Calculated properties

## amorphous form of InGaZnO₄, H atom (neighbours Zn at 1.71 Å (which has 3 O), In at 1.91 Å (4 O); nearest O at 2.50 and 2.57 Å) at an O vacancy holding one H (charge 0; as H on metal; the missing O was bonded to 3 In and 1 Zn; nearest metals In at 2.1 Å, Zn at 2.3 Å, In at 2.5 Å, In at 2.8 Å and Ga at 3.0 Å)
LAK on r²SCAN geometries results
remark: a learned potential made the glass; this form is never the stable one in HSE06
net s spin on the atom (in its PAW sphere): 0.001 electrons

## gaseous BiBr, name: bismuth monobromide
ωB97M-V//ωB97X-D3(BJ) results
remark: not checked against measurements
vertical ionization energy: 8.07 eV
adiabatic ionization energy: 8.03 eV
vertical electron affinity: 1.58 eV
adiabatic electron affinity: 1.79 eV
anion vertical detachment energy: 1.80 eV

## (100) silicon with a 2×1 dimer reconstruction and every dimer atom singly H-terminated, etch step (*O)(*Si)(*SiH)SiF + HF(g) + H2O(g) → (*O)(*SiH)SiF2 + *SiH + H2O(g) (HF breaking the Si-Si back bond, with H2O as the proton's relay; O inserted in one of its back bonds), simulation cell of 1.18 nm²
HSE06-D3(BJ)//r²SCAN+rVV10 results
remark: r2SCAN+rVV10 missed its lab check on barriers; a higher saddle may lie on the way; the saddle covers only a later part of the step
activation barrier (from the adsorbed state): 1.05 eV
transition-state energy (relative to the separated reactants): 0.23 eV

## Ti₂GaN [P6₃/mmc], DFT-r2SCAN optimised crystal structure
LAK + Boltzmann transport with a constant relaxation time results
remark: the same calculation in r2SCAN missed its lab check on Hall coefficients for a constant mean free path
ordinary weak-field Hall coefficient at 295 K (negative if electron-like) (field along a): -4.54 ×10⁻¹⁰ m³/C
ordinary weak-field Hall coefficient at 295 K (negative if electron-like) (field along c): -3.23 ×10⁻¹⁰ m³/C
ordinary weak-field Hall coefficient at 295 K (negative if electron-like) (averaged over directions): -4.10 ×10⁻¹⁰ m³/C

## β-Si3N4(0001) with 6.0 NH2 and 6.0 NH per nm², Ta atom (in Cl4H5HfN3Ta; bonded to 2 N and 4 Cl) of the adsorbed product of the step Hf-N-H* + TaCl5 → Hf-N-TaCl4* + HCl (earlier: HfCl4 binds at N-H and loses Cl as HCl, then NH3 replaces the grafted group's Cl with NH2, releasing HCl (three times)), coverage 0.67 per nm²
r²SCAN+rVV10 results
remark: the product may have lower forms
shortest bond length Ta-N: 1.90 Å
longest bond length Ta-N: 2.24 Å
shortest bond length Ta-Cl: 2.34 Å
longest bond length Ta-Cl: 2.42 Å
height above the adsorbate-free surface's top heavy atom: 3.1 Å

## interstitial In impurity in hydrogenated silicon carbonitride dielectric (amorphous SiCN:H, [H] = 39 at.%), charge state q = +1, lowest-energy site per supercell, averaged over supercells
r2SCAN results
remark: the glass is a bond-switching model
Bader charge of In: 0.75 e
net spin moment: 0 μB

## ZrCuSi [Pnma], r2SCAN-relaxed structure, b < a < c
r²SCAN + spin-orbit coupling + Boltzmann transport with a constant mean free path results
remark: the same calculation in r2SCAN missed its lab check
ordinary weak-field Hall coefficient at 295 K (negative if electron-like) (field along a): 3.82 ×10⁻¹⁰ m³/C
ordinary weak-field Hall coefficient at 295 K (negative if electron-like) (field along b): 3.91 ×10⁻¹⁰ m³/C
ordinary weak-field Hall coefficient at 295 K (negative if electron-like) (field along c): 1.04 ×10⁻¹⁰ m³/C
ordinary weak-field Hall coefficient at 295 K (negative if electron-like) (averaged over directions): 2.92 ×10⁻¹⁰ m³/C

## 12-formula-unit anatase TiO₂ cell containing 2 Sc_Ti and 1 oxygen vacancy (V_O), stress-free P1 structure, lowest-energy arrangement identified, parent anatase axes, a ≤ b
r²SCAN+rVV10 results
remark: not checked against measurements; includes local shifts around the defects
mean polar displacement of Ti along a: 0.009 Å
mean polar displacement of Ti along b: 0.008 Å
mean polar displacement of Ti along c: 0.012 Å

## Y-doped antipolar orthorhombic Pbca Hf₀.₅Zr₀.₅O₂ with 6.25% Y on the cation sites and 1.56% charge-compensating O vacancies on the O sites, coherent with the (001) plane of the polar phase at 0% biaxial strain, in its own most stable orientation, one SQS supercell (Hf₁₅Zr₁₅Y₂O₆₃)
r²SCAN+rVV10 results
remark: not checked against measurements
energy relative to the polar Pca21 film: -11.0 meV per formula unit

## amorphous SiO2 with 4.1 OH per nm², reaction O-[C2H6ClSi]* + HfCl4 → O-HfCl3* + [C2H6ClSi]Cl at a full inhibitor layer of dichlorodimethylsilane (bound by SiMe2Cl2 + H* → SiC2H6Cl* + HCl; 2.8 per nm²), less one molecule per cell,, 1.45 nm² cell, gas at 10 Pa
transition-state theory on ωB97M-V//r²SCAN+rVV10 results
remark: not checked against measurements; one patch of a glass that a learned potential made; the slab has a lower form; with estimated vibrations
log10 of the net rate per site in s⁻¹, ignoring competing reactions (150 °C): -14.4
log10 of the net rate per site in s⁻¹, ignoring competing reactions (250 °C): -11.8
log10 of the net rate per site in s⁻¹, ignoring competing reactions (350 °C): -10.0

## an isolated pair of neutral P and Mo atoms, lowest electronic state found, head-on collision, by centre-of-mass energy
scalar-relativistic MP2 results
remark: not checked against measurements
distance of closest approach (at 1 eV): 1.670 Å
distance of closest approach (at 3 eV): 1.610 Å
distance of closest approach (at 10 eV): 1.471 Å
distance of closest approach (at 30 eV): 1.274 Å
distance of closest approach (at 300 eV): 0.775 Å
distance of closest approach (at 1000 eV): 0.529 Å

## HCN_ads on tungsten (110)
rev-vdW-DF2 results
remark: this method missed its lab check
adsorption energy (negative if bound): -3.62 eV
formation energy (against CH4(g), NH3(g) and H2(g)): -0.41 eV